First-principles data

AlCo2Si (P4/mmm) / r²SCAN / formation energy -0.48 eV/atom
Hf4AuGeN2 (P-6m2), (11-20) surface, 8.0 Å film / MACE-MPA-0 (machine-learned potential) / surface energy 1.53 J/m2
Al2ScInO6 (Cm) / mBJ / mean electron effective mass 0.62 m_e
Pt3Mn (0001) (P6_3/mmc), 11.2 Å thick layer / r²SCAN / mean distance to the nearest neighbour 2.740 Å / distance between the film's outermost nuclei 9.168 Å / shortest distance between two atoms 2.717 Å
Ag3PdLa4 (1 1 0) (P4/mmm), 10.6 Å thick layer / HSE06 / work function 2.79 eV
HgCd2S3 (0 1 0) (Cmc2_1), 7.2 Å thick layer / vdW-DF2 / electron affinity 4.57 eV
RhFeSrAs2 (1 0 0) (I-4m2), 6.0 Å thick layer / HSE06 / calculated band gap 0.00 eV
Fe4YbGe2 (P4_2/mnm) / HSE06 (remark: doubtful: it includes the strain energy of another functional's geometry) / formation energy 0.07 eV/atom
InSc4Y3N8 (Cm), neutral antisite Sc on the Y sublattice (site 1 of 3), 32-site supercell, all Δμ = 0 relative to the elemental phases / mBEEF (remark: doubtful: it includes the strain energy of another functional's geometry) / formation energy -0.40 eV
MgZr2Pt (P4mm), neutral Pt-on-Mg antisite, 32-atom cell, from the pure elements / PBEsol / formation energy -1.34 eV
ε-tantalum(III) nitride (P-62m), substitutional Ag on the Ta site (3-fold site), substitution level 1/18 / PBEsol / substitution energy 4.89 eV
PtSnSe4 (C2/m), substitutional As on the Se site (next to 2 Pt and 1 Sn), substitution level 1/24 / HSE06+D3(BJ) / substitution energy 1.10 eV